Computed values

According to r2SCAN, YVS3 (Pnma) (at 300 K) has a median free path (heat carriers) of 23 nm, a median speed (heat carriers) of 2.7 km/s and a median lifetime (heat carriers) of 7.4 ps. According to r2SCAN and r2SCAN+rVV10, K₄CdP₂ (R-3m, no. 166) has an electronic permittivity of 4.46, an ionic permittivity of 3.18, a refractive index of 2.11, a birefringence of 0.387, a reflectance below the gap of 0.128 and an electronic polarisability of 31.6 Å³ per formula unit. At the r2SCAN level, Ca6Co(CN2)2N3 (P21212) (remark: without LO-TO splitting) shows a highest zone-center phonon frequency of 2088 cm-1. According to r2SCAN + spin-orbit coupling, electron carriers in PdGeSeS₂ (C2/m, no. 12) has a highest power factor over relaxation time (with a coefficient of at least 100 microvolt per K, 300 K) of 8.1 ×10¹⁰ W/(m K² s) and a highest power factor over relaxation time (with a coefficient of at least 100 microvolt per K, 600 K) of 30 ×10¹⁰ W/(m K² s). According to r2SCAN and r2SCAN+rVV10, Cs₂MgCl₄ (Pnma, no. 62) has a static dielectric constant of 7. According to r2SCAN, RuPS (P2₁/c, no. 14) has a theoretical least direct gap of 1.20 eV. At the r2SCAN level, ZnCoON (P4/nmm, no. 129) (evaluated at temperature T = 300 K) shows a lattice thermal conductivity within one 100 nm grain (a) of 12 W/(m K), a lattice thermal conductivity within one 100 nm grain (b) of 12 W/(m K) and a lattice thermal conductivity within one 100 nm grain (c) of 5.2 W/(m K). At the r2SCAN+rVV10 and r2SCAN level, Rb₆HgSe₄ (P6₃mc, no. 186) (remark: signs depend on the cell's orientation) shows a piezoelectric stress coefficient (e15) of 0.03 C/m², a piezoelectric stress coefficient (e31) of 0.15 C/m² and a piezoelectric stress coefficient (e33) of -0.41 C/m². According to r2SCAN, MgFe₆Ge₆ (P6/mmm, no. 191) has a highest phonon frequency of 316 cm-1, a mean phonon frequency of 189 cm-1, a Debye temperature of the mean phonon frequency of 363 K, a widest phonon gap of 0 cm-1, a zero point energy of 35.2 meV/atom and an isochoric specific heat at 298 K of 0.378 J/(g K). According to r2SCAN+rVV10, YInSe₂ (R3m, no. 160) has a theoretical non-polar reference's band gap of 0.87 eV. At the r2SCAN level, AgZnIrF₆ (P-31c, no. 163) shows a rms displacement at 298 K (Ag, c) of 0.117 Å, a rms displacement at 298 K (Ag, perpendicular to c) of 0.132 Å, a rms displacement at 298 K (Zn, c) of 0.155 Å, a rms displacement at 298 K (Zn, perpendicular to c) of 0.107 Å, a rms displacement at 298 K (Ir, c) of 0.129 Å and a rms displacement at 298 K (Ir, perpendicular to c) of 0.098 Å. At the r2SCAN level, BaIr₂P₂ (I4/mmm, no. 139) shows a phonon-limited resistivity at 300 K of 37 μΩ cm. According to r2SCAN, LiInP2O7 (P21) has a nearest neighbours (P–O) of 1.51 Å, a nearest neighbours (Li–O) of 1.97 Å and a nearest neighbours (In–O) of 2.10 Å. At the r2SCAN+rVV10 level, Ba4O3 (P-43m) shows a rms displacement along one axis at 0 K (Ba) of 0.043 Å and a rms displacement along one axis at 0 K (O) of 0.071 Å. At the r2SCAN + spin-orbit coupling level, p-type carriers in Mg₂TaN₃ (Cmc2₁, no. 36) shows a highest power factor over relaxation time (300 K) of 23 ×10¹⁰ W/(m K² s), a highest power factor over relaxation time (600 K) of 44 ×10¹⁰ W/(m K² s) and a highest power factor over relaxation time (900 K) of 51 ×10¹⁰ W/(m K² s). At the r2SCAN level, Ti7SiN8 (Fm-3m) (at 600 K) shows a cubic forces at classical thermal displacements percent of harmonic of 19 and a four phonon percent of heat carrying phonons scattering of 7.